{"compound": "TiV5W6", "space_group": "#71", "method": "DFT (r2SCAN)", "formation energy [eV per atom]": -0.04}